First-principles data

Within DFT-HSE06, Pt on Se's site in free-standing monolayer 2H-WSe2 (remark: a hybrid suits the metal reservoir poorly; not checked against measurements) is found to have a formation energy when neutral (from fcc Pt and solid Se) of 2.63 eV.